Calculated properties

Task: estimate the r2SCAN meta-GGA result for Ti4CN3 [I4/mmm] (on the lattice of Zr4CN3).
Answer: average distance from each atom to its closest neighbor 2.257 Å and avg. NN distance at the Ti site (6 neighbors) 2.311 Å